At the r²SCAN+rVV10 level, C16H15F3N2S (P-1) shows an average partial charge on carbon by Bader partitioning of 0.20 e, an average partial charge on hydrogen by Bader partitioning of 0.11 e, an average partial charge on nitrogen by Bader partitioning of -1.30 e, an average partial charge on sulfur by Bader partitioning of -0.10 e and an average partial charge on fluorine by Bader partitioning of -0.68 e. At the DFT-r2SCAN level, HgKO8Ru2 (P-1) shows a magnetic moment per atom of 0.00 μB/atom. According to DFT-r2SCAN, Sr4Al3Ge (Pmm2) has a plasma energy ħω_p of 2.31 eV, an rms band velocity at the Fermi level of 3.14 ×10⁵ m/s, an electrical resistivity times electron MFP of 32.0 ×10⁻¹⁶ Ω m², a minimum plasma energy ħω_p of 1.40 eV, a max. plasma freq. of 2.80 eV and an electrical resistivity times electron mean free path (ρ·λ) for transport along the best axis of 24.0 ×10⁻¹⁶ Ω m². According to DFT-HSE06, Au6InSb (I4/mmm) has a calculated Eg of 0.00 eV. According to DFT-r2SCAN, Au2Ca2In3Zn (Cm) has a calculated Eg of 0.00 eV. At the DFT-r2SCAN level, IrB (P-6m2) shows an imaginary part of the interband dielectric function at 3 eV of 14 and an imaginary part of the interband dielectric function at 5 eV of 12. At the DFT-r2SCAN level, Au7GaSr2 (P-4m2) shows an imaginary part of the interband dielectric function at 3 eV of 7.4 and an imaginary part of the interband dielectric function at 5 eV of 5.5. At the r²SCAN shifted to the HSE06 gap level, As2BaIn2O7 (R32) shows a direct absorption onset at α = 1 μm⁻¹ of 4.52 eV, a calculated excess of the optical onset over the energy gap of 0.17 eV, a direct absorption onset at α = 10 μm⁻¹ of 4.58 eV, a linear absorption coefficient (direct transitions, 589 nm) of 0.00 per μm and an ideal PCE at 0.5 μm absorber thickness (direct transitions only) of 0.0 %. According to DFT-r2SCAN, Sr3Si4P6 (P21/m) has an average volume of strontium atoms by Bader partitioning of 19.5 Å^3, an average volume of silicon atoms by Bader partitioning of 11.6 Å^3 and an average volume of phosphorus atoms by Bader partitioning of 31.5 Å^3. At the DFT-r2SCAN level, Ag3PtY4 (P4/mmm) shows a calculated Eg of 0.00 eV. According to DFT-r2SCAN, Al3GaNiY (Cmcm) has a CIELAB lightness L* of 80, an a* of 1, a b* (CIELAB color) of 0.00 and a CIELAB chroma C* of 1. At the DFT-r2SCAN level, Pd9Sb3Y2 (C2/c) shows a calculated Eg of 0.00 eV. According to DFT-r2SCAN, MnNi6Pt12 (R-3) has a magnetization of 0.60 T and a spin polarization P at the Fermi energy of -41 %. At the DFT-r2SCAN level, CeO2SeY (Cm) shows an electron effective mass along the b axis of 1.1 m0, an effective electron mass in the c direction of 2.3 m0 and a conduction-band effective mass along a of 11 m0. According to r²SCAN+rVV10, Na5NpTe4 (Immm) has an atomic volume of 33.9 Å^3/atom. According to r²SCAN+rVV10 shifted to the HSE06 gap, C9H7NaO7 (P-1) has a refractive index at 589 nm for light polarized at 4° to b of 1.55, a n (λ = 589 nm, E at 28° to a) of 1.82 and a principal index of refraction at λ = 589 nm with vibration direction 29° from c of 1.92.